Calculated properties

| Formula | Symmetry | Functional | Result |
|---|---|---|---|
| tetragonal MgMnPd6 | P4/mmm | DFT (r2SCAN) | ΔEf -0.4 eV/atom |
| triclinic C18H28Cl4N4O10S2Zn | P-1 | r2SCAN+rVV10 | hydrostatic pressure coefficient of the energy gap -83.9 meV/GPa; computed bandgap volume deformation potential αV 1.08 eV; computed direct band gap deformation potential ∂Eg,dir/∂ln V 1.12 eV; bulk modulus of elasticity 12.9 GPa |
| tetragonal LaCoCuGe2 | I-4m2 | DFT (r2SCAN) | Im ε_inter at ħω = 3 eV 13; Im ε_inter at ħω = 5 eV 9.7 |
| monoclinic Ra4AsBr4 | C2/m | r2SCAN+rVV10 | Im ε_inter at ħω = 3 eV 2.1; Im ε_inter at ħω = 5 eV 2.0 |
| Sr2RhZn | Amm2 | DFT (r2SCAN) | reflectance (λ = 450 nm) 49 %; reflectance (λ = 550 nm) 53 %; reflectance (λ = 633 nm) 50 %; reflectance (λ = 650 nm) 51 % |
| orthorhombic KBeScS3 | Cmcm | r2SCAN shifted to the HSE06 gap | direct absorption edge (α = 1 μm⁻¹) 3.18 eV; computed optical absorption onset relative to Eg 0.09 eV; direct absorption edge (α = 10 μm⁻¹) 3.69 eV; coefficient of direct absorption for 589 nm light 0.00 per μm; η_max of an ideal 0.5 μm thick solar cell (direct transitions only) 2.8 % |
| hexagonal PrAuIn | P-62m | DFT (r2SCAN) | Im ε_inter at ħω = 0.5 eV 18; Im ε_inter at ħω = 0.75 eV 33; Im ε_inter at ħω = 1 eV 39; Im ε_inter at ħω = 1.25 eV 39; Im ε_inter at ħω = 1.5 eV 30; Im ε_inter at ħω = 2 eV 24 |
| cubic Mo3Mn3N | Fd-3m | DFT (r2SCAN) | net magnetization 0.32 T; degree of spin polarisation at the Fermi energy 20 % |
| orthorhombic FePd5Pt6 | Cmmm | DFT (r2SCAN) | second-order elastic constant C11 288 GPa; second-order elastic constant C12 206 GPa; second-order elastic constant C13 183 GPa; second-order elastic constant C22 291 GPa; second-order elastic constant C23 188 GPa; second-order elastic constant C33 289 GPa |
| orthorhombic NbAl2 | Cmmm | DFT (r2SCAN) | ΔEf -0.4 eV/atom |
| triclinic Cu7Au4Ge | P-1 | DFT (r2SCAN) | 3d-projected electron count per Cu site in the occupied bands 9.8; barycentre of the filled part of the Cu 3d band referenced to the Fermi energy -2.83 eV; 5d-projected electron count per Au site in the occupied bands 9.7; barycentre of the filled part of the Au 5d band referenced to the Fermi energy -4.72 eV; 4s-projected electron count per Ge site in the occupied bands 1.6; barycentre of the filled part of the Ge 4s band referenced to the Fermi energy -8.97 eV |
| Y3Au4Al4 | Immm | DFT (r2SCAN) | Im ε_inter at ħω = 3 eV 13; Im ε_inter at ħω = 5 eV 7.5 |